Simulation summary

Crystal	Space group	System	Functional	Remark	Surface energy γ [J m-2]
Cs1 Rb1 Sb1 Tl1	Imm2, #44	(100) face, 6.9 Å thick layer	HSE	doubtful: it includes the strain energy of another functional's geometry	0.3
La3Co3Sb	P63/m	(0001) surface, 8.5 Å film	SevenNet-0 (machine-learned potential)	-	0.7